First-principles data

[DFT-PBEsol] InTe in I4/mcm, No. 140, Te-site Br, 1 of 16 replaced (remark: doubtful): unit-cell edge length a = 8.231 angstrom, unit cell dimension c = 7.085 angstrom
[DFT-PBE] Fe₃O₄ in I4₁/amd, No. 141, Fe-site Ga (4-fold site), 1 of 12 replaced (remark: not the ground state): unit-cell edge length a = 6.015 angstrom, unit cell dimension c = 8.535 angstrom, avg. dopant–NN distance (4 neighbors) = 1.898 angstrom, relative change in volume per atom = -0.049 %